{"compound": "Li2Ga7", "space_group": "Cm", "method": "r²SCAN+rVV10", "mass density [g/cm^3]": 4.96, "decomposition energy (negative if stable) [meV/atom]": -29, "E_coh per atom [eV atom⁻¹]": 2.94}
{"compound": "Sr10Bi4O3", "space_group": "I4/mmm", "method": "r2SCAN meta-GGA", "mass density [g/cm^3]": 5.82, "decomposition energy (negative if stable) [meV/atom]": 86, "E_coh per atom [eV atom⁻¹]": 3.77, "DOS at the Fermi level [per eV per atom]": 0.38}
{"compound": "Al2Te5", "space_group": "C2/m", "method": "r²SCAN+rVV10", "mass density [g/cm^3]": 5.03, "decomposition energy (negative if stable) [meV/atom]": -9, "E_coh per atom [eV atom⁻¹]": 3.22}
{"compound": "Ti6AlSb", "space_group": "Pm-3", "method": "DFT (PBEsol)", "mass density [g/cm^3]": 5.42, "decomposition energy (negative if stable) [meV/atom]": 31, "DOS at the Fermi level [per eV per atom]": 1.54}